First-principles data

[HSE06 ΔSCF on r2SCAN geometries] low-density amorphous InGaZnO4 (5.53 g/cm³), Ga atom (neighbours O at 1.86, 1.89 and 1.92 Å; H at 1.54 Å; nearest metal Ga at 2.75 Å; 1.54 Å from the defect) at an O vacancy holding one H (charge -1; as H on metal; the missing O was bonded to 3 In and 1 Ga; nearest metals Ga at 1.9 Å, In at 2.6 Å, In at 2.7 Å, In at 3.1 Å and Ga at 3.2 Å) (remark: not checked against measurements; a learned potential made the glass; metals trap two of the electrons, and in HSE06 such forms are almost never as stable as charge +1; includes a lasting rearrangement of the glass; without the cell's charged background, about 0.2 eV higher per unit of positive charge): ΔEB(Ga 2p) with respect to the pristine-film Ga average = 0.31 eV